Mg₄Ti₅MoO₁₆ (space group No. 1) by DFT-r2SCAN => ρ_calc 3.98 g/cm3, formation energy ΔEcp relative to the most competing phases 70 meV per atom, E_coh 6.18 eV per atom
Zr6TlAl (space group P4/mmm) by DFT-r2SCAN => ρ_calc 7.46 g/cm3, formation energy ΔEcp relative to the most competing phases 6 meV per atom, E_coh 5.21 eV per atom, density of states at the Fermi level 0.71 per eV per atom
orthorhombic Gd₂TiO₅ by r2SCAN+U => ρ_calc 6.59 g/cm3, formation energy ΔEcp relative to the most competing phases -25 meV per atom
Zr₃Ga (space group No. 221) by DFT-r2SCAN => ρ_calc 6.96 g/cm3, formation energy ΔEcp relative to the most competing phases 47 meV per atom, E_coh 5.33 eV per atom, density of states at the Fermi level 0.64 per eV per atom
MgIn₂GeN₄ (space group No. 31) by DFT-r2SCAN => ρ_calc 5.84 g/cm3, formation energy ΔEcp relative to the most competing phases 13 meV per atom, E_coh 4.09 eV per atom
Th₄C₂O (space group No. 166) by DFT-r2SCAN => ρ_calc 11.03 g/cm3, formation energy ΔEcp relative to the most competing phases 23 meV per atom, E_coh 7.11 eV per atom, density of states at the Fermi level 0.62 per eV per atom
La₅Cu₆ (space group No. 65) by DFT-r2SCAN => ρ_calc 6.80 g/cm3, formation energy ΔEcp relative to the most competing phases 17 meV per atom, E_coh 4.07 eV per atom, density of states at the Fermi level 0.73 per eV per atom
Li2BaSnTe4 (space group I-42m) by DFT-r2SCAN => ρ_calc 4.75 g/cm3, formation energy ΔEcp relative to the most competing phases -11 meV per atom, E_coh 3.26 eV per atom
PrTa3O9 (space group P21/m) by DFT-r2SCAN => ρ_calc 8.73 g/cm3, formation energy ΔEcp relative to the most competing phases -3 meV per atom
olivine MnFeSiO₄ by r2SCAN+U => ρ_calc 4.23 g/cm3, formation energy ΔEcp relative to the most competing phases -5 meV per atom [measured: density 4.249 g/cm³ (olivine, 298 K, X-ray diffraction)]
In₂S₃ (indium sulfide) (space group No. 166) by r2SCAN+rVV10 => ρ_calc 4.83 g/cm3, formation energy ΔEcp relative to the most competing phases 32 meV per atom, E_coh 3.64 eV per atom [measured: In2S3 (I41/amd): cohesive energy 3.45 eV per atom (heats of formation); In2S3 (β, I41/amd): density 4.61 g/cm³]
ordered Rb₁.₅K₀.₅O (space group No. 12) by DFT-r2SCAN => ρ_calc 3.68 g/cm3, formation energy ΔEcp relative to the most competing phases 5 meV per atom, E_coh 2.54 eV per atom